First-principles data

adsorbed SiH₃SiH₂ on tetragonal WSi₂(112) (Si termination, 14.5 F/nm² preadsorbed), 1.24 nm² cell by rev-vdW-DF2 (remark: the surface itself rearranges; the layer rearranges into a higher form than its reference, and a lower one may exist; the layer has a lower arrangement that the search missed; may include a further rebuilding of the surface) → shortest silicon-silicon bond from adsorbate to surface 2.40 Å, largest Si-H bond length inside the adsorbate 1.50 Å, internal Si-Si bond length of the adsorbate 2.35 Å